Calculated properties

Task: estimate the DFT-r2SCAN result for the (112̄0) facet of intermetallic AgCu₃Al₃ (R3m, no. 160) (film thickness 5.5 Å) (remark: doubtful: the cells may differ in a second way, such as a distortion that only some of them made, so their differences needn't come from the stated change).
Answer: density of states within about 0.2 eV of the Fermi energy 0.339 states/eV per atom

Task: estimate the PBEsol+SOC result for intermetallic MgMnAu₂ (P4/mmm, no. 123).
Answer: density of states within about 0.2 eV of the Fermi energy 0.423 states/eV per atom, largest local magnetic moment (spin contribution) 3.832 μ_B and largest single-atom μ_orb (magnitude) 0.029 μ_B

Task: estimate the HISS result for Co₃Si₂ (cobalt silicide) (P3̄m1, no. 164).
Answer: density of states within about 0.2 eV of the Fermi energy 0.213 states/eV per atom

Q: What does DFT-r2SCAN give for the (110) facet of Ba₃Zn₂Ge₄ (barium zinc germanide) (C2/m, no. 12) (film thickness 8.2 Å)?
A: The density of states within about 0.2 eV of the Fermi energy is 0.494 states/eV per atom.

Task: estimate the DFT-HSE06 result for the (110) surface of Pt4PdZn5 (P4/mmm) (6.0 Å film) (remark: doubtful).
Answer: density of states within about 0.2 eV of the Fermi energy 0.183 states/eV per atom

Q: What does DFT-r2SCAN give for the (110) facet of intermetallic NbPt₂ (Immm, no. 71) (film thickness 9.1 Å)?
A: The density of states within about 0.2 eV of the Fermi energy is 0.573 states/eV per atom.

Q: What does DFT (LDA) give for the (001) surface of RuBiO4 (P21/c) (3.7 Å film) (remark: doubtful)?
A: The density of states within about 0.2 eV of the Fermi energy is 0.341 states/eV per atom.

Task: estimate the DFT-r2SCAN result for a (110) slab of intermetallic VRu (approximately 8 Å thick, with Fe on the outermost Ru sites) (remark: doubtful).
Answer: density of states within about 0.2 eV of the Fermi energy 0.901 states/eV per atom, degree of spin polarisation around EF 54.67 % and largest local magnetic moment (spin contribution) 2.340 μ_B

Task: estimate the DFT-r2SCAN result for LaNiO₃ (lanthanum nickel oxide) (C2/c, no. 15) (remark: doubtful).
Answer: density of states within about 0.2 eV of the Fermi energy 0.115 states/eV per atom, degree of spin polarisation around EF 99.99 % and largest local magnetic moment (spin contribution) 1.008 μ_B

Task: estimate the HSE03 result for the (100) surface of TaNbWSi6 (Fmm2) (9.2 Å film).
Answer: density of states within about 0.2 eV of the Fermi energy 0.298 states/eV per atom

Q: What does HSEsol give for intermetallic BaAgGa₃ (I4mm, no. 107)?
A: The density of states within about 0.2 eV of the Fermi energy is 0.360 states/eV per atom.

Q: What does r2SCAN+D3(BJ)-ATM+SOC give for intermetallic MgRu₂Al₃ (P4/mmm, no. 123)?
A: The density of states within about 0.2 eV of the Fermi energy is 0.200 states/eV per atom.

Q: What does rVV10 give for a (0001) slab of intermetallic MgGa₂ (slab thickness of about 10 Å) (remark: doubtful)?
A: The density of states within about 0.2 eV of the Fermi energy is 0.448 states/eV per atom.

Task: estimate the DFT-r2SCAN result for the (100) facet of intermetallic NbPtPd₄ (Cmmm, no. 65) (film thickness 5.9 Å).
Answer: density of states within about 0.2 eV of the Fermi energy 0.764 states/eV per atom

Q: What does DFT-HSE06 give for the (101̄0) facet of NbCoP (niobium cobalt phosphide) (P6̄2m, no. 189) (film thickness 15.6 Å)?
A: The density of states within about 0.2 eV of the Fermi energy is 0.605 states/eV per atom.

Q: What does DFT-PBEsol give for intermetallic CaScZnGa (F4̄3m, no. 216)?
A: The density of states within about 0.2 eV of the Fermi energy is 0.531 states/eV per atom, the average vF is 4.245 10⁵ m/s, the arithmetic mean of the Voigt and Reuss shear moduli is 37.89 GPa, the VRH-averaged elastic modulus E is 93.75 GPa, the stiffness matrix element C11 is 89.80 GPa and the stiffness matrix element C12 is 44.26 GPa.